DFT results

Formula; Symmetry; System; Theory; Remark; Result
ferric chloride; P1, triclinic; sulfur-on-chlorine substitution (site 3 of 6), 1/24 substitution; BEEF-vdW; -; "total spin magnetic moment of the cell 1.004 μ_B; maximum local spin moment 3.661 μ_B"
Ca₂SF₂; I4/mmm, tetragonal; -; mBEEF; -; volume 17.1 A^3/atom
Ni₅Sn; R32, rhombohedral; zinc-on-nickel substitution (next to 9 Ni and 3 Sn), 1/20 substitution; TM; doubtful: the average over energy may be far from the value at the Fermi level itself, and can even change the other way; density of states N(E) averaged over approximately E_F ± 0.4 eV 1.234 states/eV per atom
Co₂Cu₂Al₃; Cm, monoclinic; neutral aluminum on the cobalt site (13-fold site), 35-site supercell, all Δμ = 0 relative to the elemental phases; PBEsol; -; E_form 0.69 eV